DFT results

DFT-r2SCAN run on Mn₂GaC MAX phase (P6₃/mmc) finished: shear modulus = 97 GPa, E = 243 GPa
DFT-r2SCAN run on TiPt₅Be₄ (P4/mmm) finished: shear modulus = 110 GPa, E = 283 GPa
DFT-r2SCAN run on NaSrNiH₆ (F4̄3m) finished: shear modulus = 25 GPa, E = 62 GPa
r2SCAN+U run on Na₄CrO₅ (I4) finished: shear modulus = 33 GPa, E = 82 GPa
DFT-r2SCAN run on phi-Mn₃Al₁₀ finished: shear modulus = 70 GPa, E = 171 GPa
r2SCAN+U run on heterosite FePO₄ finished: shear modulus = 53 GPa, E = 123 GPa
DFT-r2SCAN run on TiMn (Pm3̄m) finished: shear modulus = 53 GPa, E = 133 GPa
r2SCAN+rVV10 run on Ca₂ZrO₄ (Pbam) finished: shear modulus = 75 GPa, E = 191 GPa
DFT-r2SCAN run on Er₆MnTe₂ (P6̄2m) finished: shear modulus = 34 GPa, E = 85 GPa
DFT-r2SCAN run on Li2LaZn2Si2 (R-3m) finished: shear modulus = 53 GPa, E = 120 GPa
r2SCAN+rVV10 run on BeSiAsP (Cc) finished: shear modulus = 70 GPa, E = 168 GPa
DFT-r2SCAN run on MnRhBi3 (Cmmm) finished: shear modulus = 10 GPa, E = 28 GPa
r2SCAN+rVV10 run on SiSeS (P2₁/c) finished: shear modulus = 9 GPa, E = 24 GPa
r2SCAN+rVV10 run on RbBS₂ (R3̄c) finished: shear modulus = 5 GPa, E = 14 GPa
r2SCAN+rVV10 run on CuCo₂S₄ (Fd3̄m) finished: shear modulus = 49 GPa, E = 130 GPa
DFT-r2SCAN run on Ti₂NbC₃ (Immm) finished: shear modulus = 208 GPa, E = 501 GPa
DFT-r2SCAN run on Fe₅Pt₃ (Cmmm) finished: shear modulus = 52 GPa, E = 145 GPa
r2SCAN+rVV10 run on defect chalcopyrite HgGa₂Se₄ (I4̄) finished: shear modulus = 21 GPa, E = 55 GPa
r2SCAN+rVV10 run on ordered Mg₀.₂₅Zn₀.₇₅Te (I4̄2m) finished: shear modulus = 20.8 GPa, E = 55 GPa
DFT-r2SCAN run on Gd₃Ag₄Cd₂ (I4/mmm) finished: shear modulus = 24 GPa, E = 64 GPa
DFT-r2SCAN run on V3Ga2N (P4132) finished: shear modulus = 122 GPa, E = 309 GPa
DFT-r2SCAN run on Mn3Pd7 (I4/mmm) finished: shear modulus = 58 GPa, E = 155 GPa
DFT-r2SCAN run on MnFeAs (P6̄2m) finished: shear modulus = 48 GPa, E = 121 GPa
DFT-r2SCAN run on Fe₂Co₃Ge (P3̄m1) finished: shear modulus = 108 GPa, E = 274 GPa
DFT-r2SCAN run on Li₄WO₅ (I4) finished: shear modulus = 63 GPa, E = 148 GPa
DFT-r2SCAN run on Mg₂Si₅N₈ (Cc) finished: shear modulus = 112 GPa, E = 274 GPa
DFT-PBEsol run on Gd₆NiTe₂ (P6̄2m) finished: shear modulus = 36 GPa, E = 90 GPa
DFT-r2SCAN run on orthorhombic BaSiO₃ finished: shear modulus = 31 GPa, E = 80 GPa
r2SCAN+U+rVV10 run on Ho₂V₂O₇ (Fd3̄m) finished: shear modulus = 104 GPa, E = 270 GPa
DFT-r2SCAN run on YRh4Ge6 (I-42m) finished: shear modulus = 63 GPa, E = 166 GPa
DFT-r2SCAN run on LaMn₂Ge₂ (I4/mmm) finished: shear modulus = 56 GPa, E = 136 GPa
r2SCAN+rVV10 run on NaBaBO3 (C2/m) finished: shear modulus = 31 GPa, E = 82 GPa